DFT results

compound & space group & case & method & ⁶⁹Ga nuclear quadrupole coupling eQV_zz/h [MHz] & asymmetry parameter of the electric-field-gradient (EFG) tensor & local spin population from Voronoi analysis [electrons] & N$_{s}$↑ − N$_{s}$↓ in the atom's PAW sphere [electrons] & l = 1 component of the spin population in the atom's PAW sphere [electrons] & integrated d spin density inside the atomic PAW sphere [electrons] \\
\hline
wurtzite GaN & P63mc & Al on Ga's site next to Fe on Ga's site, charge 0, spin 5/2, about C1 symmetry, nucleus: Ga with 4 N at 1.94 to 1.96 Å, 3.17 Å from the atom with the most spin & HSE06 & 3.99 & 0.20 & 0.008 & 0.002 & 0.004 & 0.003 \\